Calculated properties

formula	space group	method	result
SrB4O6F2	P-1, triclinic	r²SCAN shifted to the HSE06 gap	refractive index (589 nm, nearly ⊥ ab plane) 1.45; n(589 nm) at 9° from the a axis 1.52; n(589 nm) at 37° from the b axis 1.53
Ba3InBi3	P63/m	r²SCAN+rVV10	energy above the hull (EAH) 99 meV atom⁻¹; atomisation energy per atom 3.32 eV per atom; ρ_calc 5.86 g cm⁻³; ΔE_f with SOC -0.903 eV per atom
PuCl4	Cmmm, orthorhombic	r²SCAN+rVV10	net magnetization 0.80 μB per atom
Ba2ZnFeO6	Fm-3m, cubic	r²SCAN+U	elastic stiffness constant C11 171 GPa; elastic stiffness constant C12 102 GPa; elastic stiffness constant C44 73.8 GPa